crystal, symmetry, theory, result
orthorhombic Ca₃Mg₂In₂, #71, r2SCAN, real part of the dielectric function at 633 nm -13; imaginary part of the dielectric function at 633 nm 16
monoclinic Ba₃Ca₂Au₂, #12, r2SCAN, avg. Bader charge (Ba) 0.93 e; avg. Bader charge (Ca) 0.74 e; avg. Bader charge (Au) -2.13 e
trigonal Li₂CrO₂F, #164, HSE06, calculated energy gap 5.17 eV
GaAl3, Pmmm, r2SCAN, "4s orbital population per Ga atom (occupied states) 1.1; gallium 4s band centre (filled states only, Fermi level at zero) -5.80 eV; 4p orbital population per Ga atom (occupied states) 2.1; gallium 4p band centre (filled states only, Fermi level at zero) -4.50 eV; 3p orbital population per Al atom (occupied states) 2.0; aluminum 3p band centre (filled states only, Fermi level at zero) -4.67 eV"